Computed values

HISS predicts that the Mo4Ta5W(110) surface [P4/mmm, No. 123] (9.0 Å film) (remark: doubtful) has a N(E) within ~0.2 eV of E_F of 0.506 states/eV per atom. DFT-PBEsol predicts that a thin (110)-oriented layer of Co4Ni (about 8 Å thick ({210} on the underlying cubic axes), with Ru for the outermost Co) has a N(E) within ~0.2 eV of E_F of 1.373 states/eV per atom, a spin polarization P close to the Fermi level of -19.22 % and a largest on-site spin moment of 1.711 Bohr magnetons. WC gives Nb2PdSi2 [P4/mbm] a N(E) within ~0.2 eV of E_F of 0.559 states/eV per atom. DFT (LDA) gives the Au5Pd4(110) surface [I4/mmm, No. 139] (12.0 Å film) a N(E) within ~0.2 eV of E_F of 0.789 states/eV per atom. v2-sregTM predicts that the MgNSc2(10-10) surface [P63/mmc, No. 194] (13.9 Å film) has a N(E) within ~0.2 eV of E_F of 0.934 states/eV per atom. DFT-PBEsol predicts that the Cu2PdSc8(110) surface [C2/m, No. 12] (8.9 Å film) has a N(E) within ~0.2 eV of E_F of 1.451 states/eV per atom. DFT (r2SCAN) gives the Ni3PtSc4(11-20) surface [R-3m, No. 166] (4.5 Å film) (remark: doubtful) a N(E) within ~0.2 eV of E_F of 0.796 states/eV per atom. HSE12s gives the Co2PdTi2(101) surface [P4/mbm, No. 127] (9.3 Å film) a N(E) within ~0.2 eV of E_F of 0.569 states/eV per atom. DFT (r2SCAN) predicts that the Ag4CaP2(001) surface [P42/mnm, No. 136] (10.2 Å film) has a N(E) within ~0.2 eV of E_F of 0.182 states/eV per atom. HSE03+SOC gives the CuNi2Zr(100) surface [I4/mmm, No. 139] (5.7 Å film) a N(E) within ~0.2 eV of E_F of 0.779 states/eV per atom. BEEF-vdW gives the (100) surface of ZrPd2Cu [I4/mmm] (3.9 Å film) (remark: doubtful) a N(E) within ~0.2 eV of E_F of 1.098 states/eV per atom. DFT (r2SCAN) gives Al2NbNi [P4/mmm, No. 123] a N(E) within ~0.2 eV of E_F of 0.426 states/eV per atom and a ⟨v_F⟩ of 4.539 10⁵ m/s.